Computed values

Compound  Space group  Functional  Result
ScPt7  Fm-3m  DFT-r2SCAN  total DOS at the Fermi energy calculated with SOC 0.97 per eV per atom; cohesive energy with SOC 5.54 eV atom⁻¹
Sr4P2O  P21/m  r2SCAN+rVV10  hole eff. mass (c direction) 0.24 m_e; m*h,b 1.9 m_e; hole effective mass along a* 17 m_e
NiRhSn4  P4/mmm  DFT-r2SCAN  Re(ε) at 633 nm 2.7; imaginary permittivity ε″ at 633 nm 24
Sc2Zr  Cmcm  DFT-r2SCAN  saturation magnetization 0.097 T; spin polarisation at the Fermi level -32 %
CaAl2Sn2  P-3m1  DFT-r2SCAN  Vzz(Ca) 0.23 ×10²¹ V/m²; EFG asymmetry parameter η at the Ca site 0.00; absolute value of eQV_zz/h at the calcium nucleus 0.229 MHz; highest Ca NQR frequency 0.049 MHz; Vzz(Al) 0.24 ×10²¹ V/m²; EFG asymmetry parameter η at the Al site 0.00
C20H20F4N8O10  P-1  r2SCAN+rVV10  average Bader volume of C 7.0 Å³; average Bader volume of H 4.3 Å³; average Bader volume of O 16.7 Å³; average Bader volume of N 13.2 Å³; average Bader volume of F 15.0 Å³
C12H10Cl3NO3S  P21/m  r2SCAN+rVV10  conduction-band effective mass 9.60 m_e
YZnAl  C2/m  DFT-r2SCAN  saturation magnetization 0.056 T; spin polarisation at the Fermi level 21 %
MnIn2OsO8  Cmmm  r2SCAN+U  average Bader volume of Mn 8.8 Å³; average Bader volume of In 11.4 Å³; average Bader volume of Os 9.4 Å³; average Bader volume of O 12.8 Å³
Ag10Si3S11  P-1  DFT-r2SCAN  4d-projected electron count per Ag site in the occupied bands 9.8; VBM-referenced center of mass of the occupied Ag 4d partial DOS -3.44 eV; 3p-projected electron count per Si site in the occupied bands 2.2; 3p-projected electron count per S site in the occupied bands 4.8; VBM-referenced center of mass of the occupied S 3p partial DOS -3.38 eV
La6Bi2Sb3Se  C2/m  r2SCAN+rVV10  average net Bader charge per La atom 1.58 e; average net Bader charge per Bi atom -1.56 e; average net Bader charge per Sb atom -1.65 e; average net Bader charge per Se atom -1.43 e
Pd5B  Cm  DFT-r2SCAN  intraband plasma frequency 4.75 eV; root-mean-square Fermi velocity 4.60 ×10⁵ m/s; figure of merit ρ0λ 11.0 ×10⁻¹⁶ Ω m²; smallest intraband plasma frequency 3.88 eV; ħω_p (max) 5.82 eV; product of bulk resistivity and mean free path (ρ0λ) along the optimal axis 6.93 ×10⁻¹⁶ Ω m²